DFT results

compound, system, method, remark, result
free-standing (011) slab of antipolar orthorhombic (Pbca) ZrO2 with 3 cation layers, "indices based on a 10.1 × 5.3 × 5.1 Å unit cell, bare surfaces", r²SCAN+rVV10, "not checked against measurements; the film left that phase as it relaxed, and what it became depends on the search; the k-mesh can miss a band edge", ionisation potential averaged over the two faces 7.17 eV; electron affinity referenced to the mean vacuum level of the two surfaces 2.85 eV; calculated E_gap (counting any surface states) 4.3 eV
"substrate-free HfO2 film with a thickness of 8 cation layers, cut parallel to the (001) plane of the polar Pca21 crystal", "polar axis along c, uptake of 2 H2O per face per 26 Å² cell, face polarity as cut", HSE06 on r²SCAN+rVV10 geometries, "not checked against measurements; the film left that phase as it relaxed, and what it became depends on the search; sensitive to the arrangement of H; the k-mesh can miss a band edge", surface ionization energy at the positive end of the polarization 5.58 eV; ionization energy of the negative polar surface 6.03 eV
unsupported 6-cation-layer Hf0.5Zr0.5O2 (010) slab cleaved from the monoclinic P21/c phase, "alternating Hf and Zr planes, 1 HF adsorbed per 27 Å² cell on each surface", one-shot HSE06 on r²SCAN+rVV10 orbitals and geometries, not checked against measurements; sensitive to the arrangement of H; the k-mesh can miss a band edge, ionisation potential averaged over the two faces 8.64 eV; electron affinity referenced to the mean vacuum level of the two surfaces 2.97 eV; calculated E_gap (counting any surface states) 5.7 eV